Calculated properties

Ru(tmm)(CO)2 adsorbed on Ru(0001) precovered with 9.8 O per nm² (1.02 nm² cell, tmm: trimethylenemethane) was studied in rev-vdW-DF2, where its shortest bond from adsorbate Ru to surface Ru equals 2.67 Å, its shortest bond from adsorbate C to surface Ru equals 2.23 Å, its longest Ru-C bond length within the adsorbate equals 2.28 Å, its C-C bond length within the adsorbate equals 1.43 Å and its C-O bond length within the adsorbate equals 1.17 Å.